Simulation summary

formula	case	method	remark	spectral weight retained by the unfolded band at EF [%]	proportion of the band's wavefunction weight on Mn sites at E = EF [%]	wavefunction weight of the undoped band on the replaced atom at kF [%]
heavily doped InP (F-43m) with 3.12% substitution of In by Mn ([Mn] = 6.1×10²⁰ cm⁻³)	periodic charge-neutral dopants, lattice of the undoped crystal from vdW-corrected r2SCAN (rVV10), site point group -43m, no spin-orbit coupling	LAK on r²SCAN geometries	not checked against measurements	76	11	0.8